Simulation summary

crystal, symmetry, case, method, remark, result
Sr2ZnAsBi, Cmc2_1, "neutral vacancy on the Sr sublattice (V_Sr) (10-fold site), 30-atom cell, from the pure elements", DFT (PBEsol), doubtful, formation energy 3.65 eV
Hf2Se3, Cc, -, DFT (PBEsol), -, density of states within about 0.4 eV of the Fermi level 0.414 states/eV per atom
AlY4S3, Cmmm, -, HSE03, -, density of states within about 0.4 eV of the Fermi level 0.315 states/eV per atom
ZrHfO4, I4_1md, "Ta replacing Hf (Ta_Hf), 1 in 4", r2SCAN+D3(BJ)-ATM, -, net spin moment of the cell 1 μB; largest spin moment on one atom 0.463 μB
Hg3MgTe4, R3m, "(11-20) surface plane, 11.5 Å film", DFT (PBEsol), -, surface energy 0.22 J/m²
Pt7Mn, I4/mmm, "neutral vacancy on the Mn sublattice (V_Mn), 32-atom cell, Mn-rich", r2SCAN meta-GGA, -, formation energy 2.36 eV
wolframite-type TaGaO4, P2/c, "Ag replacing Ga (Ag_Ga), 1 in 4", PBEsol+SOC, -, "net spin moment of the cell 1.958 μB; largest spin moment on one atom 0.721 μB; largest orbital moment on one atom, in size 0.103 μB"
WHf3C4, C2/m, -, r2SCAN meta-GGA, -, lattice constant a 10.70 Å; lattice constant b 3.219 Å; lattice constant c 5.571 Å; density 13.49 g/cm³; mean distance to the nearest neighbour 2.245 Å; β of the conventional cell 100.1 °